Simulation summary

Ge₅Si (P3m1, #156), -0.8% axial strain in the [0001] direction by r²SCAN -> lattice parameter along the a axis 3.986 angstrom, cell length c 9.666 angstrom, density 4.885 g/cm3, average nearest-neighbor distance 2.420 angstrom, shortest Ge nearest-neighbour distance 2.387 angstrom, longest Ge–X distance (X = first-shell neighbor) 2.448 angstrom
InSbS₃ (C2/m, #12), biaxial ε_∥ = -1%, (100) plane by r2SCAN+D3(BJ) -> lattice parameter along the a axis 19.09 angstrom, b lattice parameter 3.944 angstrom, cell length c 6.399 angstrom, density 4.598 g/cm3, average nearest-neighbor distance 2.523 angstrom, shortest In nearest-neighbour distance 2.530 angstrom